[PBEsol ΔSCF on r2SCAN+rVV10 geometries] clean Cu(111), surface Cu atom (bonded to H and 9 Cu; level with the adsorbate-free surface's top heavy atom; one of 2 alike) beside the adsorbed product of the step N2H4 → NHNH2* + H* (N2H4 dissociates at a bond to H), 1.14 nm⁻² coverage (remark: the product may have lower forms): core-level Cu 2p3/2 binding energy (from the Fermi level, calibrated to one measured line) = 932.76 eV, core-level Cu 2p3/2 binding-energy shift (relative to the substrate's own line) = -0.05 eV
[PBEsol ΔSCF on r2SCAN+rVV10 geometries] clean W(110), Cu atom (in C5H7CuO2; bonded to 2 O, and to 2 W of the surface) of the adsorbed product of the step Cu(acac)2 → Cu(acac)* + acac*, 0.88 nm⁻² coverage (remark: its lab check passed, but had no case like this; its calibration, in a metal, may not carry over; the product may have lower forms; less sure for a transition metal in a compound): core-level Cu 2p3/2 binding energy (from the Fermi level, calibrated to one measured line) = 932.52 eV
[r2SCAN ΔSCF on r2SCAN+rVV10 geometries] bare Cu2O(111), surface Cu atom (bonded to 2 O; 0.7 Å below the adsorbate-free surface's top heavy atom) beside reacted GaMe3 (split into C2H6Ga (on O) and CH3O (with O from the slab, with no bond to the surface)), coverage 0.81 per nm² (remark: its lab check passed, but had no case like this; another termination may be more stable; the surface is metastable, as it has a lower form; includes a rearrangement of the slab; its calibration, in a metal, may not carry over; other products may be lower; less sure for a transition metal in a compound): core-level Cu 2p3/2 binding energy (from the vacuum level of the adsorbate-free surface, calibrated to one measured line) = 937.62 eV
[HSE06 ΔSCF on r2SCAN+rVV10 geometries] α-cristobalite SiO2(101) with 4.9 single silanols per nm², Cu atom (in CuH3N2; bonded to N, and to O of the surface) of the adsorbed product of the step O-Cu(hfac)* + N2H4 → O-Cu(NHNH2)* + Hhfac (earlier: Cu(hfac)2 binds at O-H and loses hfac as Hhfac), coverage 0.61 per nm² (remark: its lab check passed, but had no case like this; its calibration, in a metal, may not carry over; the product may have lower forms; less sure for a transition metal in a compound): core-level Cu 2p3/2 binding energy (from the vacuum level of the adsorbate-free surface, calibrated to one measured line) = 939.22 eV